Calculated properties

vdW-DF-C09 predicts that LiNbS₂ (P6̄m2) has an elastic stiffness constant C13 of 34.89 GPa, an elastic stiffness constant C33 of 172.3 GPa, an elastic stiffness constant C44 of 7.60 GPa and a VRH Poisson's ratio of 0.339. HSE06 gives RuPd₄CoSi₃ (Amm2) a volume per atom of 13.3 Å³/atom. r2SCAN gives MgSc2ZrO (P4/mmm) a volume per atom of 18.0 Å³/atom. HSE06 predicts that Fe4Sb5O13 (P-1) (on the lattice of Fe4As5O13) has a magnetic moment per atom of 0.86 μ_B/atom. MACE-MPA-0+D3(BJ) (machine-learned potential) gives Sn₂S₃Se (Pm) a relative energy vs. Cm ordering of 1.952 meV/atom. r2SCAN predicts that Mg₄PbSiO₈ (P3m1) has a volume per atom of 11.5 Å³/atom. PBEsol predicts that BaMg₂Au₂ (I4/mmm) has a volume per atom of 24.4 Å³/atom. PBEsol gives PuPd2Si2 (I4/mmm) (+2.4% biaxial strain in the (110) plane, other dimensions held) a DOS within ~0.4 eV of E_F of 1.745 states/eV per atom and a direction-averaged in-plane stress σ_ip (positive for tension) of 7.000 GPa. HSE06+D3(BJ) gives AuCl₃ (P2₁/c) ((001) in-plane biaxial strain of +0.75%) a photon energy at which the absorption coefficient reaches 10 μm⁻¹ of 2.821 eV, a R(589 nm) of 16.56 %, a RI at 589 nm of 2.372, an extinction coefficient at 589 nm of 0.000, a RI at 193 nm of 0.909 and an extinction coefficient at 193 nm of 0.213. rev-vdW-DF2 predicts that Ir₃Rh₃Pt₂Al₈ (C2/m) has a DOS within ~0.4 eV of E_F of 0.277 states/eV per atom. r2SCAN-L predicts that MoPd₈ (I4/mmm) ((001) in-plane biaxial strain of -1.5%) has a theoretical energy gap of 0.00 eV. r2SCAN predicts that Co₃PdTe₈ (C2/m) has a DOS within ~0.4 eV of E_F of 0.457 states/eV per atom. SevenNet-0 (machine-learned potential) predicts that HfTi2Zn2Al2 (C2/m) has a polycrystalline shear modulus in the Voigt-Reuss-Hill approximation of 23.62 GPa, a Hill-averaged Young's modulus of 65.84 GPa, a maximum phonon frequency at Γ (simulation cell) of 309.6 cm^-1, a relative energy vs. Cmmm ordering of -4.055 meV/atom, a VRH Poisson's ratio of 0.394 and a polycrystalline longitudinal sound velocity of 4.505 km/s. WC predicts that CuHg2AlSe4 (Cm) (remark: doubtful: the gap is so narrow that the bands may be crossed or inverted) has a theoretical smallest direct gap of 0.122 eV. PBEsol predicts that Mg₂NaAlSe₄ (I4̄2m) has a B_0 of 39 GPa. LDA predicts that RbAlSe2O8 (P-3m1) (at 8 GPa) has a theoretical energy gap of 3.30 eV. PBEsol predicts that Nd4InTe2S (I4/mmm) (on the lattice of La4InTe2S) has an average nearest-neighbor distance of 3.031 Å and a Nd-site bond length averaged over the 6 nearest neighbours of 3.144 Å. r2SCAN gives Cs2TiClBr5 (I4mm) an E_form of -1.93 eV/atom. PBEsol gives KCaPO4 (P21/c) a mean distance between the Ca site and its first-shell neighbors of 2.260 Å. HSE06 predicts that Mn₆C₂O (P4₂/mnm) (remark: doubtful: the cell isn't fully relaxed) has a magnetic moment per atom of 2.75 μ_B/atom. AK13 predicts that Ti3Pt2NiSi3 (P3m1) (+2% uniaxial strain along [11-20], other dimensions held) (remark: doubtful) has an effective mass of electrons of 0.59 m_0. PET-OMat-S (machine-learned potential) predicts that SnNi2AuIn2 (Cmmm) (remark: without LO-TO splitting) has a highest Γ-point phonon frequency of 222 cm^-1. LDA predicts that La6Bi3PSe2 (C2/m) (remark: doubtful: it includes the strain energy of another functional's geometry) has an E_form of -1.47 eV/atom. MACE-MPA-0 (machine-learned potential) gives Cd₃Hg₂ZnSe₆ (P3m1) a polycrystalline shear modulus in the Voigt-Reuss-Hill approximation of 13.56 GPa, a Hill-averaged Young's modulus of 36.65 GPa, an elastic stiffness constant C11 of 58.57 GPa, an elastic stiffness constant C12 of 34.41 GPa, an elastic stiffness constant C13 of 27.09 GPa and an elastic stiffness constant C33 of 75.63 GPa. LDA predicts that CrHgO2 (R-3m) (spins up-down-up-down) has a DOS within ~0.4 eV of E_F of 0.682 states/eV per atom, a largest local magnetic moment (spin contribution) of 2.092 μB and a magnetic energy difference ΔE vs. the FM-start calculation of 64.38 meV per Cr atom. r2SCAN predicts that Sc₂GeO₅ (C2/c) (+1% strain applied along the [010] axis) has a d_max from Sc to its first coordination shell of 2.193 Å and a strain averaged over the two transverse directions of -0.302 %. LDA predicts that Y6FeO12 (R-3) has a DOS within ~0.4 eV of E_F of 0.585 states/eV per atom, a DOS spin polarization near E_F of -8.12 % and a largest local magnetic moment (spin contribution) of 2.302 μB. WC predicts that Mg2LuSbO6 (R3) (on the lattice of Mg2ScSbO6) has a reciprocal of the direction-averaged inverse hole effective mass of 2.781 m_0. r2SCAN gives Sn3SiC (Cm) a DOS within ~0.2 eV of E_F of 0.114 states/eV per atom. r2SCAN predicts that BaCaMg₂Bi₄ (Imma) has a theoretical energy gap of 0.00 eV. PET-OMat-S (machine-learned potential) predicts that Ca2FeRu3Si2P2 (Ima2) has a v_t (polycrystal) of 3.632 km/s and a θ_D from the mean sound velocity of 473.6 K. PET-OMAD-S (machine-learned potential) predicts that Sc₄BiTeSeS (P2/m) has a volume per atom of 21.6 Å³/atom.